Q: What does r2SCAN give for the 119Sn Mössbauer parameters of La5SnGe2 (No. 140)?
A: The isomer shift against CaSnO3 or SnO2 (Sn) is 1.81 mm/s, the quadrupole splitting (Sn) is 0.10 mm/s, the field gradient Vzz (Sn) is -1.16 ×10²¹ V/m² and the field gradient's asymmetry (Sn) is 0.00.

Task: estimate the r²SCAN+rVV10 shifted to the HSE06 gap result for PdPaI6 (No. 12).
Answer: refractive index at 589 nm 1.93

Task: estimate the r2SCAN result for Mg2Au2Zn (No. 127).
Answer: quadrupole coupling size (Au) 86.4 MHz and highest NQR line (Au) 43.9 MHz

Task: estimate the r2SCAN result for Mg8Rh2Pt (No. 12).
Answer: field gradient Vzz (Pt) -9.62 ×10²¹ V/m² and field gradient's asymmetry (Pt) 0.83

Q: What does r²SCAN+rVV10 give for WSi2(110)/1L-α-In2Se3 (octahedral In down) (remark: the sheet didn't stay whole)?
A: The change of vacuum level on adding the sheet is -0.515 eV.

Task: estimate the r²SCAN with HSE06 band edges result for a film of Hf2Ga on In2AsP(001) (remark: this method failed its lab check).
Answer: electron barrier -0.05 eV

Task: estimate the r²SCAN shifted to the HSE06 gap result for Na4SbO5 (I4).
Answer: direct absorption at 589 nm 7.0 per μm

Q: What does r2SCAN give for Li2B10H10 (No. 181) (at 300 K)?
A: The lattice thermal conductivity in 100 nm grains is 1.2 W/(m K) and the heat capacity weighted anharmonic linewidth percent of frequency is 2.9.

Q: What does r2SCAN give for osarsite (OsAsS) (P21/c)?
A: The field gradient Vzz (Os) is -16.6 ×10²¹ V/m², the field gradient's asymmetry (Os) is 0.08, the quadrupole coupling size (Os) is 346 MHz and the highest NQR line (Os) is 173 MHz.

Q: What does HSE06 with spin–orbit coupling give for valence-band holes in BaLaCuSeS2 (No. 63)?
A: The highest power factor over relaxation time (300 K) is 7.3 ×10¹⁰ W/(m K² s), the highest power factor over relaxation time (600 K) is 19 ×10¹⁰ W/(m K² s) and the highest power factor over relaxation time (900 K) is 28 ×10¹⁰ W/(m K² s).

Q: What does r²SCAN+U give for A-site-ordered perovskite LaMn3Cr4O12 (at 600 K)?
A: The cubic forces at classical thermal displacements percent of harmonic is 18, the four phonon percent of heat carrying phonons scattering is 7 and the tunnelling percent of conductivity is 8.

Task: estimate the r2SCAN result for Sr8Au2In (No. 12).
Answer: field gradient Vzz (Au) -9.87 ×10²¹ V/m², field gradient's asymmetry (Au) 0.19, quadrupole coupling size (Au) 131 MHz and highest NQR line (Au) 65.7 MHz

Task: estimate the r²SCAN+rVV10 with HSE06 band edges result for Fm-3m RbH(100) on I4mm Pb2ZrTiO6(110) [perovskite (100)].
Answer: conduction offset (film less substrate) 1.03 eV

Q: What does r2SCAN give for HfZr2NiIr2Ga3 (Amm2)?
A: The field gradient Vzz (Hf) is 17.8 ×10²¹ V/m², the field gradient's asymmetry (Hf) is 0.32, the quadrupole coupling size (Hf) is 1452 MHz and the highest NQR line (Hf) is 308 MHz.

Q: What does r²SCAN with spin–orbit coupling give for CuCrHfS4 (Imma)?
A: The orbital moments (spins along a, Cr) is -0.017 μB and the orbital moments (spins along b, Cr) is -0.018 μB.

Task: estimate the r2SCAN result for MoIrGa (I4mm).
Answer: field gradient Vzz (Ir) 5.25 ×10²¹ V/m² and field gradient's asymmetry (Ir) 0.00